Sb2TeSe2 (space group R3m) | HSE06 hybrid DFT | computed minimum vertical gap between the valence and conduction bands: 0.44 eV
YAlH3F9 (space group No. 146) | HSE06 hybrid DFT | computed minimum vertical gap between the valence and conduction bands: 10.04 eV
Ga(OH)F2 (space group No. 1) | HSE06 hybrid DFT | computed minimum vertical gap between the valence and conduction bands: 6.20 eV
sodium calcium arsenide NaCaAs (space group No. 62) | HSE06 hybrid DFT | computed minimum vertical gap between the valence and conduction bands: 1.77 eV
cesium iodide CsI4 (space group No. 14) | HSE06 hybrid DFT | computed minimum vertical gap between the valence and conduction bands: 2.51 eV
cesium gold arsenide CsAu2As (space group No. 166) | HSE06 hybrid DFT | computed minimum vertical gap between the valence and conduction bands: 2.27 eV
actinium aluminum chloride AcAlCl6 (space group No. 9) | HSE06 hybrid DFT | computed minimum vertical gap between the valence and conduction bands: 6.46 eV
yttrium silver oxide YAgO2 (space group No. 166) | r2SCANh | computed minimum vertical gap between the valence and conduction bands: 4.23 eV | theoretical density: 5.78 g cm⁻³ | E_hull (compound itself excluded from the hull): -10 meV/atom
sodium palladium fluoride Na2PdF4 (space group No. 123) | HSE06 hybrid DFT | computed minimum vertical gap between the valence and conduction bands: 2.90 eV
lithium indium titanium oxide LiInTiO4 (space group No. 74) | HSE06 hybrid DFT | computed minimum vertical gap between the valence and conduction bands: 4.34 eV
lithium bismuth selenide LiBiSe2 (space group No. 164) | HSEsol | computed minimum vertical gap between the valence and conduction bands: 1.57 eV | theoretical density: 6.60 g cm⁻³ | E_hull (compound itself excluded from the hull): 27 meV/atom
vacancy-ordered double perovskite Rb2PdBr6 (space group No. 225) | HSE06 hybrid DFT | computed minimum vertical gap between the valence and conduction bands: 1.32 eV